Computed values

formula	case	theory	remark	result
a-Al$_{2}$O$_{3}$ with an OH site density of 7.2 sites/nm²	reaction O-H* + HfCp2Me2 → O-Hf(C5H5)2Me* + CH4 (HfCp2Me2 = bis(cyclopentadienyl)dimethylhafnium), 1.11 nm² supercell	ωB97M-V//r2SCAN+rVV10	r2SCAN+rVV10 missed its lab check on barriers; one patch of a glass that a learned potential made; the slab has a lower form	transition-state energy (relative to the separated reactants) -0.67 eV
amorphous SiO2 with 4.1 OH per nm²	reaction O-[C4H12NSi]* + Ru(EtCp)(NC4H4) → O-Ru(NC4H4)* + [C4H12NSi]EtCp (Ru(EtCp)(NC4H4) = (ethylcyclopentadienyl)(pyrrolyl)ruthenium) at a full inhibitor layer of bis(dimethylamino)dimethylsilane (bound by SiMe2(NMe2)2 + H* → SiC4H12N* + C2H7N; 2.1 per nm²), less one molecule per cell,, 1.45 nm² cell	r2SCAN+rVV10	not checked against measurements; from a constrained structure, not a true saddle; one patch of a glass that a learned potential made; the reference layer relaxed to a lower form; the slab has a lower form	transition-state energy (relative to the separated reactants) 3.88 eV; activation barrier (from the adsorbed state) 4.90 eV
amorphous Si$_{3}$N$_{4}$ with 4.3 NH$_{2}$ and 4.3 NH per 100 Å² of surface	reaction [C2H3O2]* + Mo(CO)6 → [C2H3O2]Mo(CO)5* + CO at a full inhibitor layer of acetic acid (bound by AcOH + NH2* → C2H3O2* + NH3; 4.3 per nm²), 1.16 nm² supercell	optB88-vdW//r2SCAN+rVV10	not checked against measurements; its edge-sharing tetrahedra may be unusually reactive; one patch of a glass that a learned potential made; the slab has a lower form	transition-state energy (relative to the separated reactants) 0.55 eV; activation barrier (from the adsorbed state) 1.32 eV; reaction energy (from the separated reactants to the adsorbed products) 0.27 eV; reaction energy (from the separated reactants to the separated products) 0.05 eV
Ta$_{2}$O$_{5}$ in non-crystalline form	reaction Ta-O + H2O → Ta-OH + H-O of one molecule with one Ta-O bond, scission of a representative 2.07 Å bond, with 6 O around the attacked tantalum and 3 Ta around the leaving oxygen, whose other bonds lie 106° and 106° from it	r2SCAN+rVV10	barely checked against measurements; a learned potential made the glass; other bonds change too; probably about 0.2 eV too low, to judge by coupled cluster on molecules; the search is unsure in glasses with a metal; the attacked bond doesn't fully break	transition-state energy (relative to the free gas and the empty glass) 1.04 eV; activation barrier (from the molecule's lowest state beside the bond) 0.94 eV
bare Ru(0001) slab	reaction Ru(EtCp)2 → C14H17Ru* + H* (by C-H scission; Ru(EtCp)2 = bis(ethylcyclopentadienyl)ruthenium) at a full inhibitor layer of hexanethiol (bound by HexSH → C6H13S* + ½ H2; 5.7 per nm²), 1.57 nm² supercell	r2SCAN+rVV10	not checked against measurements; a structure isn't fully relaxed; from a constrained structure, not a true saddle; the inhibitors move aside, over an unknown barrier	transition-state energy (relative to the separated reactants) 5.72 eV; activation barrier (from the adsorbed state) 6.13 eV; shift of the transition-state energy by the inhibitor (inhibited less uninhibited surface, each at its best site) 8.01 eV
clean TiN(100) surface	reaction Mo(PhEt)2 → Mo(PhEt)* + PhEt* (Mo(PhEt)2 = bis(ethylbenzene)molybdenum), 1.16 nm² supercell	optB88-vdW//r2SCAN+rVV10	r2SCAN+rVV10 missed its lab check on barriers; a structure isn't fully relaxed; from a constrained structure, not a true saddle	transition-state energy (relative to the separated reactants) -0.16 eV
bare W(110) slab	reaction Ta(NMe2)5 → Ta(NMe2)4* + NMe2* (Ta(NMe2)5 = pentakis(dimethylamido)tantalum) at a full inhibitor layer of acetylacetone (enol) (bound by Hacac → C5H7O2* + ½ H2; 2.7 per nm²), 1.48 nm² supercell	rev-vdW-DF2//r2SCAN+rVV10	not checked against measurements; from a constrained structure, not a true saddle	transition-state energy (relative to the separated reactants) 4.52 eV; activation barrier (from the adsorbed state) 5.18 eV; shift of the transition-state energy by the inhibitor (inhibited less uninhibited surface, each at its best site) 6.55 eV
a-HfO$_{2}$ with an OH site density of 6.7 sites/nm²	reaction Ru(PhEt)(Et-chd) → Ru(PhEt)* + Et-chd (Ru(PhEt)(Et-chd) = (1-ethyl-1,4-cyclohexadiene)(ethylbenzene)ruthenium), 1.19 nm² supercell	r2SCAN+rVV10	this method missed its lab check on barriers; a higher saddle may lie on the way; a lower path may exist; a structure isn't fully relaxed; one patch of a glass that a learned potential made; the saddle may be that of another motion	transition-state energy (relative to the separated reactants) 1.16 eV
bare Mo(110) slab	reaction Mo(CO)6 → Mo(CO)5* + CO* at a full inhibitor layer of butanoic acid (bound by nPrCOOH → C4H7O* + O* + ½ H2; 3.9 per nm²), less one molecule per cell,, 1.54 nm² supercell	r2SCAN+rVV10	not checked against measurements; a higher saddle may lie on the way; from a constrained structure, not a true saddle	transition-state energy (relative to the separated reactants) -0.96 eV; shift of the transition-state energy by the inhibitor (inhibited less uninhibited surface, each at its best site) 4.35 eV
amorphous Hf2Si2O5N2	reaction Hf-N + H2O → Hf-OH + H-N of one molecule with one Hf-N bond, at one 2.08 Å bond picked as typical, with the attacked Hf bonded to 5 O and 2 N, and the leaving N to 1 Si and 2 Hf at angles of 106° and 122° to the bond	PBE0-D3(BJ) on r2SCAN+rVV10 geometries	barely checked against measurements; a learned potential made the glass; other bonds change too; probably about 0.2 eV too low, to judge by coupled cluster on molecules; the search is unsure in glasses with a metal; the attacked bond doesn't fully break	transition-state energy (relative to the free gas and the empty glass) 0.90 eV
bare Cu(111) slab	reaction SiH2I2 → SiHI2* + H* at a full inhibitor layer of aniline (bound by aniline → C6H6N* + ½ H2; 5.4 per nm²), less one molecule per cell,, 1.48 nm² supercell	r2SCAN+rVV10	not checked against measurements; the top may be a constrained point on the way into the layer	transition-state energy (relative to the separated reactants) 0.07 eV; shift of the transition-state energy by the inhibitor (inhibited less uninhibited surface, each at its best site) 1.32 eV